F8SnSr2 (C2/m) | GGA-PBEsol | effective mass of electrons: 0.74 m₀
ordered Mo0.5W0.5S1.75Te0.25 (P3m1), [11-20] axis strained uniaxially by -0.8% | GFN1-xTB (tight binding) (remark: doubtful) | effective mass of electrons: 0.87 m₀
ClO4Sb2Y (P4/mmm) | PBEsol+SOC | effective mass of electrons: 0.26 m₀
C6H16I2N2Pd (C2/c), at a pressure of 1 GPa | rVV10 | effective mass of electrons: 1.02 m₀
C18H10Cl2O2S2 (P-1) | r2SCAN+D3(BJ) (remark: doubtful) | effective mass of electrons: 5.50 m₀
MnO3Sr2 (C2/c) | r²SCAN (remark: not the ground state) | effective mass of electrons: 0.41 m₀
Ba3Ga2O6 (R-3c) | r²SCAN | effective mass of electrons: 0.47 m₀
C4H10N2O4 (Pccn), (010) in-plane biaxial strain of +1% | HSE06+D3(BJ) | effective mass of electrons: 2.78 m₀
CaO5Ti2 (P-1) | HSE (remark: doubtful) | effective mass of electrons: 1.22 m₀
ordered ZnPb2I5.5Br0.5 (Pm) | rVV10 | effective mass of electrons: 0.31 m₀
Hg3Se4Sn (I-42m) | r²SCAN (remark: doubtful: the gap is so narrow that the bands may be inverted) | effective mass of electrons: 0.24 m₀
C7H7NO3S (P-1) | rVV10 (remark: doubtful) | effective mass of electrons: 2.72 m₀